Computed values

Compound & Method & ΔH$_{rxn}$ at 298 K [kJ/mol] \\
\hline
gas-phase reaction GeH$_2$I$_2$ + HI → GeHI$_3$ + H$_2$ & PW6B95-D3(BJ)//ωB97X-D3(BJ) & -68.5 \\